Computed values

Task: estimate the r²SCAN result for CrHfN (space group #129).
Answer: density of states within about 0.2 eV of the Fermi energy 0.491 states/eV per atom

Task: estimate the HSE06 result for SrNa2SiTe4 (space group I-42m).
Answer: calculated energy gap 1.85 eV

Q: What does GFN1-xTB (tight binding) give for Ge2Sn5Si (space group #35) (ε_biax = -1.5% in the (001) plane) (remark: doubtful: it relaxed to a cell whose proportions differ from the given one's by over 8%)?
A: The energy difference ΔE with respect to the unstrained lattice is 2.762 meV per atom and the average in-plane stress (tensile positive) is -1.057 GPa.

Q: What does r²SCAN+rVV10+SOC give for CoB (space group #63)?
A: The density of states within about 0.2 eV of the Fermi energy is 0.323 states/eV per atom and the average electron speed at the Fermi level is 3.306 10⁵ m/s.

Q: What does HSE06 give for Hg3MgO4 (space group #65)?
A: The formation energy per atom is -0.67 eV atom⁻¹.

Q: What does PBEsol give for Sn5Si7 (space group P3m1)?
A: The frequency of the lowest Γ-point optical mode (negative values denote imaginary frequencies) is 29.70 1/cm.

Task: estimate the rVV10 result for GeSb2Te4 (space group R3m) (-1% biaxial strain in the (0001) plane).
Answer: energy difference ΔE with respect to the unstrained lattice 1.467 meV per atom and average in-plane stress (tensile positive) -0.711 GPa

Task: estimate the r²SCAN result for Pd3Sn (space group I4/mmm) (on the lattice of Ni3Sn).
Answer: calculated energy gap 0.00 eV

Q: What does r²SCAN give for Ta4Cr (space group R-3m)?
A: The D_calc is 15.39 g cm⁻³, the mean NN distance is 2.720 angstrom, the unit cell dimension a is 4.555 angstrom, the unit-cell edge length c is 13.97 angstrom and the mean bond length between the Cr site and its 8 nearest neighbours is 2.746 angstrom.

Task: estimate the HISS result for In2BNP2 (space group #8) (under uniaxial strain of -2.25% in the [001] direction, other dimensions fixed).
Answer: calculated energy gap 0.89 eV

Q: What does r²SCAN+rVV10 give for Hg6SSe2Te3 (space group #6)?
A: The calculated energy gap is 0.00 eV.

Q: What does r²SCAN give for SnAgLaSr (space group #216)?
A: The formation energy per atom is -0.60 eV atom⁻¹.